According to N12, trigonal Cu3AuInSn in P3m1 has a V/N of 16.1 Å³/atom.
According to r2SCAN+D3(BJ)-ATM, tetragonal CsRbK4Te2H2 in I4/mmm has a V/N of 32.6 Å³/atom.
At the HSE12 level, hexagonal BaCuSi in P-6m2 shows a V/N of 25.5 Å³/atom.
According to DFT (PBEsol), rhombohedral SrMgBr2 in R-3m has a V/N of 43.9 Å³/atom.
At the optPBE-vdW level, rhombohedral MgLa2SnO6 in R-3 (+1.6% [0001] uniaxial strain) shows a V/N of 13.4 Å³/atom.
At the r2SCAN meta-GGA level, rhombohedral Ga4AlBN6 in R3 shows a V/N of 10.2 Å³/atom.
According to PET-OMAD-S (machine-learned potential), tetragonal MgZn2SSe2 in I-4m2 (biaxial ε∥ = +1%, (100) plane) has a V/N of 22.7 Å³/atom.
At the r2SCAN+rVV10 level, hexagonal Ta2NiAl3 in P63/mmc shows a V/N of 14.5 Å³/atom.
According to DFT (PBEsol), tetragonal CdSnO2 in I-42d has a V/N of 17.4 Å³/atom.
According to GFN1-xTB (tight binding), Pd8Te in I4/mmm (+2% uniaxial strain along [001]) has a V/N of 15.7 Å³/atom.
According to DFT-LDA, trigonal CaScCu2Pb2 in P-3m1 has a V/N of 20.6 Å³/atom.
According to HSE06 hybrid DFT, orthorhombic TaSi in Pnma (+0.5% [001] uniaxial strain) has a V/N of 15.2 Å³/atom.